When MgZnBe2Te4 in I-4, No. 82 is calculated with HSE06, the valence band complexity factor Nv*K* from HSE06 is 1.7, the HSE06 hole effective mass along the lightest direction is 0.51 m₀, the largest eigenvalue of the HSE06 hole effective mass tensor is 0.51 m₀, the smallest HSE06-calculated vertical energy distance from the hole band to the next band near the VB edge is 0.01 eV, the assured HSE06 complexity factor for holes is 1.7 and the assured hole density-of-states effective mass (HSE06) is 0.72 m₀.